Computed values

According to PBEsol on HSE06 geometries, As on Ga's site next to Be on Ga's site in zinc-blende GaAs (F-43m) (charge 0, spin 1/2, about Cs symmetry, nucleus: As with 1 Be at 2.29 Å, 2 Ga at 2.47 Å and 1 As at 2.54 Å, 4.31 Å from the atom with the most spin) (remark: the isotropic part lacks core polarization; in a test radical the isotropic part was over 25% off the all-electron value) has a ⁷⁵As isotropic hfcc of 84.5 MHz and a ⁷⁵As anisotropic hyperfine constant b (A∥ = a + 2b) of 52.7 MHz.